When monoclinic ordered In0.75Al0.25As0.25Sb0.75 in Pm is calculated with LDA, the E_f is -0.1 eV/atom. When monoclinic BaGeAs2O8 in C2/m (-1% biaxial strain parallel to (001)) is calculated with GGA-PBEsol, the theoretical lowest direct band-gap energy E_dir is 3.110 eV. When Ti3ZnN2 in P63/mmc is calculated with GGA-PBEsol, the elastic constant C33 is 274.1 GPa, the elastic constant C44 is 111.7 GPa, the VRH Poisson's ratio is 0.229, the isotropic aggregate V_P is 7.692 km/s, the transverse sound velocity v_t of the polycrystalline aggregate is 4.563 km/s and the Debye characteristic temperature from elastic data is 663.9 K. We ran HSE on Ti2C in Pbcn and found that its density of states within about 0.4 eV of the Fermi energy is 0.479 states/eV per atom. We ran PET-MAD-S 1.6 (machine-learned potential) on hexagonal Co3Si in P63/mmc (under uniaxial strain of -2.4% in the [0001] direction) and found that its lowest q = 0 optical phonon frequency ν_opt (minus sign if imaginary) is 65.17 1/cm. We ran GGA-PBEsol on rhombohedral NaIrSe2 in R3m (remark: without LO-TO splitting) and found that its highest phonon wavenumber at q = 0 (without LO–TO splitting) is 222 1/cm. We ran r²SCAN on rhombohedral Ta2InC in R3m (fixed Hf2InC cell) and found that its lowest q = 0 optical phonon frequency ν_opt (minus sign if imaginary) is 56.59 1/cm. We ran HSE on orthorhombic CdSiPAs in I212121 and found that its theoretical energy gap is 1.9 eV. When monoclinic AgCdAlSe3 in Cm is calculated with r²SCAN, the volumetric mass density is 5.144 g/cm3, the mean nearest-neighbour distance is 2.466 angstrom, the unit-cell parameter a is 13.90 angstrom, the b lattice parameter is 4.094 angstrom, the unit-cell parameter c is 6.108 angstrom and the cell angle beta (conventional cell) is 116.0 degrees. When trigonal BaPb2N2 in P-3m1 is calculated with PET-OMAD-S (machine-learned potential), the lowest q = 0 optical phonon frequency ν_opt (minus sign if imaginary) is 55.72 1/cm. We ran HSE on rhombohedral ordered Ba0.5Sr0.5F in R-3m (remark: doubtful: it includes the strain energy of another functional's geometry) and found that its E_f is -3.0 eV/atom. When WNi3 in I4/mmm is calculated with PET-OMat-S (machine-learned potential), the elastic constant C44 is 128.7 GPa, the VRH Poisson's ratio is 0.335, the isotropic aggregate V_P is 5.350 km/s, the transverse sound velocity v_t of the polycrystalline aggregate is 2.662 km/s and the Debye characteristic temperature from elastic data is 389.8 K.